Simulation summary

According to HSE06, CaTi2SnO6 (No. 26) has a net magnetic moment of 0.0 μB per atom.